DFT results

| Formula | Space group | Functional | Remark | Heat of formation [eV/atom] | experiment |
|---|---|---|---|---|---|
| RbAlPH | P6₃mc | PET-OMAD-S+D3(BJ) (machine-learned potential) | - | -0.49 | - |
| Mo₄RhPt₃ | Amm2 | PET-OMat-S (machine-learned potential) | - | -0.32 | - |
| TlAlPAs | R3m | r2SCAN | - | -0.23 | - |
| Sn3Si4C3 | R3m | PBEsol | - | 0.59 | - |
| MgSnSi2Sb4 | I-4 | r2SCAN | doubtful: it relaxed to a cell whose proportions differ from the given one's by over 8% | 0.11 | - |
| Zr₆PtBi₂ | P6̄2m | HSE06 | - | -0.65 | - |
| La₂CuZn | Pmm2 | mBEEF | - | -0.26 | - |
| V2NSb | P63/mmc | r2SCAN | - | -0.59 | - |
| TiCoSi | P-62m | r2SCAN | - | -0.74 | - |
| ordered GaAs₀.₇₅Sb₀.₂₅ | R3m | AM05 | doubtful: it includes the strain energy of another functional's geometry | -0.26 | - |
| LuSc2Co3C6 | C2 | N12 | - | -0.33 | - |
| TiNbRh2Pt2Zn2 | C222 | PBEsol | - | -0.70 | - |
| NbPt₂S₃Se₃ | Cm | HSE06+D3(BJ) | - | -0.59 | - |
| MoRu₂Cu | P4/mmm | mBEEF | - | 0.12 | - |
| Ag₃AuTe₂ | R32 | PET-OMat-S (machine-learned potential) | - | -0.06 | - |
| cubic Laves phase SrPd₂ | - | LDA | - | -0.71 | - |
| Z-phase TaCrN | P4/nmm | LDA | - | -1.04 | - |
| zinc nitride | P6₃/mmc | PBEsol+D3(BJ) | - | 0.03 | Zn3N2 (cubic, Ia-3): formation enthalpy -22.6 kJ/mol (298 K) |
| Cs3TlF4 | R3m | HSE06 | - | -2.47 | - |
| ordered CdS₀.₂₅Se₀.₇₅ | Pm | WC | doubtful: it includes the strain energy of another functional's geometry | -0.57 | - |
| chalcopyrite copper aluminum ditelluride | - | r2SCAN-L | - | -0.41 | - |
| CaYCo₂Ge₂ | P3̄m1 | HSE06 | - | -0.19 | - |
| yttrium disilicate | Fd3̄m | HSE06 | - | -3.22 | - |
| ScCoC₂ | Amm2 | HSE06 | - | -0.27 | - |
| CsScTe₂ | R3m | revTPSS | doubtful: it includes the strain energy of another functional's geometry | -1.31 | - |
| LiHfNO | Pmmn | BLYP | - | -2.41 | - |
| ordered In₀.₂₅Ga₀.₇₅As | P3m1 | r2SCAN | - | -0.40 | - |
| ordered TiTa₀.₅Nb₀.₅Ge | P4̄m2 | PET-MAD-S 1.6 (machine-learned potential) | - | -0.54 | - |
| BiGaTe₃ | Cmc2₁ | optB88-vdW | - | -0.24 | - |
| BeCdSn2P4 | I-4 | PBEsol | - | -0.13 | - |
| ordered W₀.₅Mo₀.₅Rh | Pmmm | LAK | - | -0.10 | - |
| Ba2SrB2O6 | R-3m | r2SCAN | - | -3.05 | - |